First-principles data

Hf2Ta2Se2TeS5 (Cm)
functional: HSE
calculated VBM–CBM gap: 0.00 eV

Zr6VGa2, (10-10)-cut slab, thickness ≈ 13 Å, indices referred to the ordered cell, Al substituted for the outermost Ga
functional: DFT-LDA
calculated VBM–CBM gap: 0.00 eV

In3GaSe3S (P1)
functional: HSE06+D3
calculated VBM–CBM gap: 1.46 eV

Ir7Rh3 (C2/m)
functional: HSE03
calculated VBM–CBM gap: 0.00 eV

Fe4ZnGa (100) surface (C2/m), 10.5-Å-thick slab
functional: HISS
calculated VBM–CBM gap: 0.00 eV

GaSF (P3m1)
functional: SCAN
calculated VBM–CBM gap: 3.73 eV

W2NiCuAl4 (Pmmm)
functional: GGA-PBEsol
calculated VBM–CBM gap: 0.00 eV

Y3RhAl3Sn2 (P-62m)
functional: HSE
calculated VBM–CBM gap: 0.00 eV

Ca3Mg2Al7 (100) surface (C2/m), 9.2-Å-thick slab
functional: DFT-LDA
calculated VBM–CBM gap: 0.00 eV

HfZrCTe (P-3m1), (11-20) surface, 8.7 Å film
functional: GGA-PBEsol
calculated VBM–CBM gap: 0.00 eV

CoMg2In2 (P4/mmm)
functional: rVV10
calculated VBM–CBM gap: 0.00 eV

Ca2NH (001) surface (Fd-3m), 12.5-Å-thick slab
functional: TASK
remark: doubtful: the result may have an error that comes from the set-up or the analysis
calculated VBM–CBM gap: 2.42 eV

BaCuAlSi2 (I-4m2)
functional: HSE
calculated VBM–CBM gap: 0.00 eV

TaSiP, (100)-cut slab, thickness ≈ 8 Å, indices referred to the ordered cell, Nb substituted for the outermost Ta
functional: r²SCAN
calculated VBM–CBM gap: 0.00 eV

MgMnBi2S4Cl2 (C2/m), (010) surface, 3.8 Å film
functional: GGA-PBEsol
remark: not the ground state
calculated VBM–CBM gap: 1.01 eV

NiAu3 (P4/mmm), (110) surface, 10.2 Å film
functional: HSE
calculated VBM–CBM gap: 0.00 eV

Ta3W2Mo (110) surface (P4/mmm), 4.5-Å-thick slab
functional: vdW-DF-cx
calculated VBM–CBM gap: 0.00 eV

Hf2Si, (100)-cut slab, ~10 Å thick
functional: HSE
calculated VBM–CBM gap: 0.00 eV

Sr4ZnIn, (110)-cut slab, ~8 Å thick, outermost In replaced by Ga
functional: HSE
calculated VBM–CBM gap: 0.00 eV

ScSbS (P4/nmm)
functional: GGA-PBEsol
calculated VBM–CBM gap: 0.00 eV

CeSn (P63/mmc), (10-10) surface, 3.8 Å film
functional: r²SCAN
calculated VBM–CBM gap: 0.00 eV

ordered Hf0.5Zr0.5B2 (P6/mmm)
functional: r2SCAN+SOC
calculated VBM–CBM gap: 0.00 eV

Ba2SrAlO (P4/mmm)
functional: r2SCAN+rVV10
calculated VBM–CBM gap: 0.00 eV

Pt5In (010) surface (Cmmm), 11.9-Å-thick slab
functional: HSE
calculated VBM–CBM gap: 0.00 eV